[DFT-r2SCAN] tetragonal Ga3MnLa [I-4m2]: reflectivity (450 nm) = 54 %, reflectivity (550 nm) = 52 %, reflectivity (633 nm) = 55 %, reflectivity (650 nm) = 55 %
[DFT-r2SCAN] hexagonal Co2La2Cl [P-6m2]: ε2^inter(3 eV) = 13, ε2^inter(5 eV) = 5.1
[DFT-r2SCAN] rhombohedral Zn15Ag2Ca2 [R-3m]: bulk modulus B0 = 81 GPa
[DFT-r2SCAN] MgAg5Sn [C2/c]: average Bader volume of Mg = 6.7 Å³, average Bader volume of Ag = 20.4 Å³, average Bader volume of Sn = 22.8 Å³